Pt4Ni (I4/mmm) by LDA => E_form 0.0 eV atom⁻¹
Pb5BeS3Se3 (P3m1) by PBEsol => E_form -0.4 eV atom⁻¹
SrB2O3F2 (P31m) by LDA (remark: doubtful: it includes the strain energy of another functional's geometry) => E_form -3.3 eV atom⁻¹
CaPb2Se3 (I4/mmm) by HSE06 => E_form -1.1 eV atom⁻¹
GeTi4C4Sn (I-4) by revTPSS (remark: doubtful: it includes the strain energy of another functional's geometry) => E_form 0.1 eV atom⁻¹
RuS2 (P6_3/mmc) by PET-MAD-S 1.6 (machine-learned potential) (remark: doubtful: it includes the strain energy of another functional's geometry) => E_form -0.3 eV atom⁻¹ [experiment: RuS2 (Pa-3): formation enthalpy -206 kJ/mol (298 K)]
Pb2Sn2SSe3 (P4mm) by LDA => E_form -0.5 eV atom⁻¹
Sn2Si2SbPAs2 (C2) by MS2 (remark: doubtful: it includes the strain energy of another functional's geometry) => E_form 0.2 eV atom⁻¹
GeC (P3m1) by PET-OMat-S (machine-learned potential) => E_form 0.4 eV atom⁻¹
Lu3Co2Zn (P4/mmm) by BEEF-vdW => E_form -0.3 eV atom⁻¹
Ni3IrPt4 (I4/mmm) by r2SCAN (remark: doubtful: it includes the strain energy of another functional's geometry) => E_form -0.1 eV atom⁻¹
Sc3AsSeS (Imm2) by r2SCAN => E_form -1.9 eV atom⁻¹